AlCuSe₂ (11-20) (R3m) (7.9 Å thick layer) was studied in r2SCAN+rVV10, where its CBM depth below vacuum equals 3.99 eV.

Ru₈SiGe₃ (Pm) was studied in DFT-r2SCAN, where its theoretical density equals 10.73 g cm⁻³, its average distance from each atom to its closest neighbor equals 2.484 angstrom, its lattice parameter a equals 5.338 angstrom, its lattice constant b equals 4.079 angstrom, its c-axis lattice parameter equals 7.492 angstrom and its β (conventional cell) equals 90.19 degrees.

Within DFT-r2SCAN, the (11-20) surface of Cs2K2CdP2 (R-3m) (11.5 Å film) is found to have a theoretical energy gap of 0.83 eV.

Within DFT-PBEsol, a neutral Te vacancy (site 1 of 4) in Cd₂MgSeTe₂ (P3m1) (36-atom supercell, elemental reference states) is found to have a defect formation energy of 2.90 eV.